We ran r²SCAN+rVV10 on the 180° domain wall on the (10-10) plane in wurtzite AgI (IDB* zigzag inversion domain boundary, -3% biaxial strain perpendicular to the c axis) (remark: not checked against measurements; the cell's two walls may interact; sensitive to the k-mesh; a lower form on the path isn't counted) and found that its domain-wall energy is -70.4 mJ/m². When the gas-phase reaction Ge(nPr)4 → GeH(nPr)3 + propene is calculated with r²SCAN-D4//PBE0-D3(BJ) (remark: not checked against measurements), the enthalpy of reaction at 298 K is 106.9 kJ mol⁻¹.